With r²SCAN ΔSCF, we obtain for the metal atom (of those within 4 Å) whose 1s level changes most at an O vacancy (charge +2) in InGaZnO₄ (amorphous) (remark: not checked against measurements; a learned potential made the glass; without the cell's charged background, about 0.2 eV higher per unit of positive charge; some sites include a lasting rearrangement of the glass) a mean In 3d core-level binding-energy shift over the 8 sites bonded to 4 O (relative to the In mean in the defect-free film) of 0.51 eV, a mean In 3d core-level binding-energy shift over the 13 sites bonded to 5 O (relative to the In mean in the defect-free film) of 0.36 eV, a Zn 2p core-level shift (CLS) averaged over 32 Zn sites and referenced to the mean Zn binding energy in the defect-free film of 0.52 eV, a lower end of the range of Zn 2p binding-energy shifts ΔEb at 32 Zn sites (zero at the Zn mean of the film without defects) of -0.75 eV, a Zn 2p binding energy minus its mean over Zn atoms in the defect-free film, highest of 32 sites where the atom in question is Zn of 1.21 eV and a mean Zn 2p core-level binding-energy shift over the 12 sites bonded to 3 O (relative to the Zn mean in the defect-free film) of 0.81 eV.